Computed values

Compound  Space group  System  Method  Remark  Theoretical bandgap energy [eV]
PdZn5 (110)  No. 38  7.0 Å thick film  rev-vdW-DF2  -  0.00
SrSnF6 (001)  No. 225  8.7 Å thick film  HSE06 hybrid DFT  -  7.70
Y3C  No. 71  -  HSE12s  -  0.00
CoMg4  Pm-3m  -  DFT (PBEsol)  -  0.00
KSr2RuO5 (010)  No. 71  12.2 Å thick film  HSE06 hybrid DFT  not the ground state; doubtful  0.78
Mn2FeCo (11-20)  No. 160  3.6 Å thick film  DFT (PBEsol)  doubtful  0.00
TiNi2Pd  No. 123  -  r2SCAN meta-GGA  -  0.00
Zr3MoW  No. 63  -  HSE06 hybrid DFT  -  0.00
Sn2SiGe2 (010)  No. 12  7.6 Å thick film  DFT (PBEsol)  -  0.00
MgCd2Te3  No. 9  -  r2SCAN0  -  3.04
FePt3Ni4  Immm  (010) surface, 5.6 Å film  r2SCAN+rVV10  -  0.00
CaBi2F8  No. 139  -  HSE06 hybrid DFT  -  5.09